Calculated properties

Task: estimate the r2SCAN result for tetragonal AlRu3Si2 (P4/mmm, no. 123).
Answer: optical reflectivity R at 450 nm 40 %, optical reflectivity R at 550 nm 35 %, optical reflectivity R at 633 nm 28 % and optical reflectivity R at 650 nm 26 %